Calculations on a B interstitial defect in cubic CoSi2 (space group #225) (most stable, B-for-Co kick-out, B surrounded by 8 Si, host Co relaxed off lattice sites) with r2SCAN yield an energy quantum of the softest of the three localised boron vibrations with the host held fixed of 48 meV, a B LVM energy (middle of 3 modes, fixed host) of 48 meV and an energy of the highest of the three local vibrational modes of B in a frozen host lattice of 57 meV.
With r2SCAN, we obtain for B diffusing interstitially in cubic W (space group #223) (at the top of the highest barrier on the 3D diffusion pathway, 5 W neighboring B) a lower vibrational energy ħω of B perpendicular to the migration path (host atoms fixed) of 68 meV and a higher vibrational energy ħω of B perpendicular to the migration path (host atoms fixed) of 120 meV.